With DFT (r2SCAN), we obtain for a Zn atom (bonded to 4 O at 1.93 to 2.07 Å) (the lower in coupling of 2 such) in a-InGaZnO4 (low density, 5.53 g/cc) (quenched, defect-free, sample ID 7) (remark: such values missed their lab check; a learned potential made the glass) a C_Q(⁶⁷Zn) of 19.1 MHz and an electric field gradient asymmetry parameter of 0.88.
Calculations on a Zn atom (bonded to 4 O; 2.35 Å from the defect) at an O vacancy holding one H (charge -1; as H on metal; the missing O was bonded to 1 In, 1 Ga and 2 Zn; nearest metals In at 1.7 Å, In at 2.1 Å, Zn at 2.2 Å, Ga at 2.7 Å and Zn at 3.2 Å) in amorphous In-Ga-Zn oxide (In:Ga:Zn = 1:1:2) with DFT (r2SCAN) (remark: such values missed their lab check; a learned potential made the glass; metals trap two of the electrons, and in HSE06 such forms are almost never as stable as charge +1; includes a lasting rearrangement of the glass) yield a C_Q(⁶⁷Zn) of 29.9 MHz and an electric field gradient asymmetry parameter of 0.55.
Calculations on a Zn atom (bonded to 4 O; 2.96 Å from the defect) at interstitial H (charge +1; as a hydroxyl; nearest metals Zn at 2.6 Å, Zn at 2.7 Å, Zn at 2.8 Å, Zn at 3.0 Å and Zn at 3.0 Å) in gallium zinc oxide (amorphous, 1 Ga per 5 Zn) with HSE06 on r2SCAN geometries (remark: such values missed their lab check; a learned potential made the glass; includes a lasting rearrangement of the glass) yield a C_Q(⁶⁷Zn) of 19.2 MHz.
With LAK on r2SCAN geometries, we obtain for a Zn atom (bonded to 4 O; to 5 O without the defect; 3.48 Å from the defect) at an O vacancy (charge +2; the missing O was bonded to 2 In and 2 Zn; nearest metals In at 1.6 Å, Zn at 2.8 Å, In at 2.8 Å, Zn at 3.2 Å and Zn at 3.2 Å) in indium zinc oxide (amorphous, 1 In per 3 Zn) (remark: such values missed their lab check; a learned potential made the glass; includes a lasting rearrangement of the glass) a C_Q(⁶⁷Zn) of -15.1 MHz.
With DFT (r2SCAN), we obtain for a Zn atom (bonded to 4 O at 1.95 to 2.10 Å) in indium zinc oxide (amorphous, 1 In per 5 Zn) (quenched, defect-free, sample ID 1) (remark: such values missed their lab check; a learned potential made the glass) a C_Q(⁶⁷Zn) of 29.3 MHz and an electric field gradient asymmetry parameter of 0.39.
With HSE06 on r2SCAN geometries, we obtain for a Zn atom (neighbours O at 1.84, 1.88 and 1.97 Å; nearest metal In at 3.20 Å; 3.71 Å from the defect) at interstitial H (charge +1; as a hydroxyl; nearest metals In at 2.4 Å, In at 2.5 Å, In at 2.6 Å, In at 2.8 Å and In at 3.3 Å) in indium zinc oxide (amorphous, 5 In per 1 Zn) (remark: such values missed their lab check; a learned potential made the glass) a C_Q(⁶⁷Zn) of 55.8 MHz and an electric field gradient asymmetry parameter of 0.42.
Calculations on a Zn atom (bonded to 4 O; 2.39 Å from the defect) at interstitial H (charge +1; as a hydroxyl; nearest metals Ga at 2.3 Å, Zn at 2.4 Å, Ga at 2.8 Å, In at 3.1 Å and Zn at 3.2 Å) in amorphous In-Ga-Zn oxide (In:Ga:Zn = 4:2:3) with LAK on r2SCAN geometries (remark: such values missed their lab check; a learned potential made the glass) yield a C_Q(⁶⁷Zn) of 19.8 MHz.
Calculations on a Zn atom (bonded to 4 O at 1.92 to 2.08 Å) (the higher in coupling of 2 such) in gallium zinc oxide (amorphous, 5 Ga per 1 Zn) (quenched, defect-free, sample ID 2) with HSE06 on r2SCAN geometries (remark: such values missed their lab check; a learned potential made the glass) yield a C_Q(⁶⁷Zn) of 21.9 MHz.
Calculations on a Zn atom (bonded to 3 O; to 4 O without the defect; 1.55 Å from the defect) at an O vacancy (charge 0; the missing O was bonded to 1 Ga and 3 Zn; nearest metals Zn at 1.5 Å, Zn at 1.6 Å, Zn at 1.9 Å, Ga at 2.6 Å and Zn at 3.1 Å) in a-InGaZnO (In:Ga:Zn = 1:3:6) with LAK on r2SCAN geometries (remark: such values missed their lab check; a learned potential made the glass; includes a lasting rearrangement of the glass) yield a C_Q(⁶⁷Zn) of -15.9 MHz.
Calculations on a Zn atom (bonded to 4 O; 3.53 Å from the defect) at an O vacancy (charge 0; the missing O was bonded to 1 In and 3 Ga; nearest metals In at 1.8 Å, Ga at 2.0 Å, Ga at 2.3 Å, Ga at 2.3 Å and Zn at 3.5 Å) in a-InGaZnO (In:Ga:Zn = 2:3:1) with DFT (r2SCAN) (remark: such values missed their lab check; a learned potential made the glass) yield a C_Q(⁶⁷Zn) of 23.6 MHz and an electric field gradient asymmetry parameter of 0.34.
Calculations on a Zn atom (neighbours O at 1.88 and 1.96 Å; H at 1.59 Å; nearest metal Zn at 2.66 Å; 1.59 Å from the defect) at an O vacancy holding two H (charge +2; as one H on metal and a hydroxyl; the missing O was bonded to 1 In and 2 Zn; nearest metals Zn at 1.9 Å, In at 2.2 Å, Zn at 2.4 Å, In at 3.1 Å and Zn at 3.6 Å) in a-InGaZnO (In:Ga:Zn = 2:1:3) with HSE06 on r2SCAN geometries (remark: such values missed their lab check; a learned potential made the glass) yield a C_Q(⁶⁷Zn) of 54.4 MHz and an electric field gradient asymmetry parameter of 0.45.
With DFT (r2SCAN), we obtain for a Zn atom (bonded to 4 O at 1.87 to 2.11 Å) in gallium zinc oxide (amorphous, 1 Ga per 1 Zn) (quenched, defect-free, sample ID 2) (remark: such values missed their lab check; a learned potential made the glass) a C_Q(⁶⁷Zn) of -24.9 MHz and an electric field gradient asymmetry parameter of 0.61.
With DFT (r2SCAN), we obtain for a Zn atom (bonded to 4 O; 3.80 Å from the defect) at an O vacancy (charge 0; the missing O was bonded to 1 In, 1 Ga and 2 Zn; nearest metals Ga at 1.7 Å, In at 1.8 Å, Zn at 1.9 Å, Zn at 2.8 Å and Zn at 2.9 Å) in a-InGaZnO (In:Ga:Zn = 5:1:6) (remark: such values missed their lab check; a learned potential made the glass) a C_Q(⁶⁷Zn) of 22.1 MHz and an electric field gradient asymmetry parameter of 0.62.
Calculations on a Zn atom (bonded to 4 O; 2.69 Å from the defect) at an O vacancy (charge 0; the missing O was bonded to 2 In and 2 Zn; nearest metals In at 1.3 Å, In at 1.8 Å, Zn at 2.3 Å, Zn at 2.7 Å and Ga at 3.5 Å) in a-InGaZnO (In:Ga:Zn = 2:1:1) with LAK on r2SCAN geometries (remark: such values missed their lab check; a learned potential made the glass; includes a lasting rearrangement of the glass) yield a C_Q(⁶⁷Zn) of 34.0 MHz.
Calculations on a Zn atom (bonded to 4 O at 1.93 to 2.02 Å) in a-InGaZnO (In:Ga:Zn = 3:1:2) (quenched, defect-free, sample ID 6) with r2SCAN with semicore states (remark: such values missed their lab check; a learned potential made the glass) yield a C_Q(⁶⁷Zn) of 16.0 MHz.
With LAK on r2SCAN geometries, we obtain for a Zn atom (bonded to 4 O; 3.93 Å from the defect) at interstitial H (charge -1; as H on metal; nearest metals Zn at 1.7 Å, Zn at 1.7 Å, Ga at 2.8 Å, Ga at 3.0 Å and Ga at 3.4 Å) in a-InGaZnO (In:Ga:Zn = 1:3:2) (remark: such values missed their lab check; a learned potential made the glass; usually not the lowest form at this charge) a C_Q(⁶⁷Zn) of 16.8 MHz.
Calculations on a Zn atom (bonded to 5 O; 2.48 Å from the defect) at interstitial H (charge +1; as a hydroxyl; nearest metals Zn at 2.5 Å, Zn at 2.5 Å, In at 2.6 Å, Zn at 2.7 Å and In at 2.7 Å) in amorphous In-Ga-Zn oxide (In:Ga:Zn = 1:1:4) with LAK on r2SCAN geometries (remark: such values missed their lab check; a learned potential made the glass; includes a lasting rearrangement of the glass) yield a C_Q(⁶⁷Zn) of -7.0 MHz.
With HSE06 on r2SCAN geometries, we obtain for a Zn atom (bonded to 5 O; 3.93 Å from the defect) at an O vacancy (charge 0; the missing O was bonded to 3 Ga; nearest metals Ga at 1.6 Å, Ga at 1.7 Å, Ga at 2.4 Å, Ga at 2.8 Å and Ga at 3.2 Å) in amorphous In-Ga-Zn oxide (In:Ga:Zn = 1:4:1) (remark: such values missed their lab check; a learned potential made the glass) a C_Q(⁶⁷Zn) of -7.2 MHz.
Calculations on a Zn atom (bonded to 4 O at 1.90 to 2.02 Å) in a-InGaZnO (In:Ga:Zn = 1:2:1) (quenched, defect-free, sample ID 4) with DFT (r2SCAN) (remark: such values missed their lab check; a learned potential made the glass) yield a C_Q(⁶⁷Zn) of 19.3 MHz and an electric field gradient asymmetry parameter of 0.82.
Calculations on a Zn atom (bonded to 4 O; 3.58 Å from the defect) at an O vacancy holding one H (charge -1; as H on metal; the missing O was bonded to 2 Ga and 1 Zn; nearest metals Zn at 1.6 Å, Ga at 1.8 Å, Zn at 3.0 Å, Ga at 3.2 Å and Zn at 3.3 Å) in gallium zinc oxide (amorphous, 1 Ga per 2 Zn) with DFT (r2SCAN) (remark: such values missed their lab check; a learned potential made the glass; metals trap two of the electrons, and in HSE06 such forms are almost never as stable as charge +1) yield a C_Q(⁶⁷Zn) of 18.8 MHz and an electric field gradient asymmetry parameter of 0.56.
Calculations on a Zn atom (bonded to 5 O at 1.99 to 2.44 Å) in a-InGaZnO (In:Ga:Zn = 2:2:1) (quenched, defect-free, sample ID 6) with HSE06 on r2SCAN geometries (remark: such values missed their lab check; a learned potential made the glass) yield a C_Q(⁶⁷Zn) of -17.1 MHz.